Q: What does r²SCAN+rVV10+SOC give for Ge2SnF8 [C2/m, no. 12]?
A: The formation energy is -2.43 eV per atom.

Task: estimate the DFT-LDA result for a sheet of Hf3SSe2Te3 [R3] (1 layer) (remark: doubtful: it includes the strain energy of another functional's geometry).
Answer: formation energy -1.06 eV per atom

Task: estimate the SG4 result for the ruthenium bismuth arsenide RuBiAs [P2_1/c, no. 14] (remark: doubtful: it includes the strain energy of another functional's geometry).
Answer: formation energy -0.12 eV per atom

Task: estimate the vdW-DF-C09 result for CoNiSi [Pnma].
Answer: formation energy -0.55 eV per atom

Task: estimate the BEEF-vdW result for La8P4SeS2 [C2/m, no. 12].
Answer: formation energy -1.74 eV per atom

Q: What does DFT-LDA give for InSnSb [P63mc] (remark: doubtful: it includes the strain energy of another functional's geometry)?
A: The formation energy is 0.02 eV per atom.

Q: What does GGA-PBEsol give for IrPTe [Pmn2_1, no. 31]?
A: The formation energy is -0.50 eV per atom.

Q: What does HSE give for the Rh-Ni-Al compound RhNiAl2 [Fm-3m, no. 225] (remark: doubtful: it includes the strain energy of another functional's geometry)?
A: The formation energy is -0.97 eV per atom.

Task: estimate the vdW-DF3-opt2 result for the cesium bismuth nitride CsBiN [C2/m, no. 12] (remark: doubtful: it includes the strain energy of another functional's geometry).
Answer: formation energy -0.31 eV per atom

Task: estimate the DFT-LDA result for PdPtSe2O6 [P-1, no. 2] (remark: doubtful: it includes the strain energy of another functional's geometry).
Answer: formation energy -0.80 eV per atom

Q: What does rev-vdW-DF2 give for the potassium strontium rhodium hydride KSrRhH6 [F-43m, no. 216] (remark: doubtful: it includes the strain energy of another functional's geometry)?
A: The formation energy is -0.49 eV per atom.

Task: estimate the optB88-vdW result for Ti4CuGa5 [P4/m] (remark: doubtful: it includes the strain energy of another functional's geometry).
Answer: formation energy -0.39 eV per atom

Task: estimate the HSE result for the Cs-Li-Tl-Bi compound CsLiTlBi [R3m, no. 160].
Answer: formation energy -0.41 eV per atom

Task: estimate the DFT-LDA result for Ba3SrNb2O9 [P-3m1] (remark: doubtful: it includes the strain energy of another functional's geometry).
Answer: formation energy -3.25 eV per atom

Task: estimate the GGA-PBEsol result for the hafnium titanium nitride Hf4Ti3N7 [R3m, no. 160].
Answer: formation energy -1.87 eV per atom

Q: What does r²SCAN give for the cobalt aluminum silicide Co8Al3Si5 [P1, no. 1]?
A: The formation energy is -0.50 eV per atom.